Calculated properties

At the transition-state theory on optB88-vdW//r2SCAN+rVV10 (no better than guessing on published processes) level, the initial uptake of (tert-butylimido)tris(dimethylamido)tantalum after the inhibitor aniline (100 Pa; a layer with a one-molecule gap in each cell wherever it stays) on bare W(110) versus amorphous SiO2 with 4.1 OH per nm² (precursor at 10 Pa) (remark: r2SCAN+rVV10 missed its lab check on sticking probabilities; first steps on ideal surfaces, not a film's selectivity; one patch of a glass that a learned potential made; the slab has a lower form; this approach missed its lab check on selectivity; uptake on W(110) may be too high) shows a log10[uptake rate on W(110) / uptake rate on SiO2] at 150 °C of 0.0.